First-principles data

| Crystal | Space group | Method | Result |
|---|---|---|---|
| BaInF5 | C2/c | r2SCAN meta-GGA | bulk modulus 57 GPa |
| monoclinic SbP4O12 | No. 15 | r2SCAN meta-GGA | states at the Fermi level per eV per atom of its element (Sb 5s) 1.05; states at the Fermi level per eV per atom of its element (Sb 5p) 0.012; states at the Fermi level per eV per atom of its element (P 3p) 0.022; states at the Fermi level per eV per atom of its element (O 2p) 0.088 |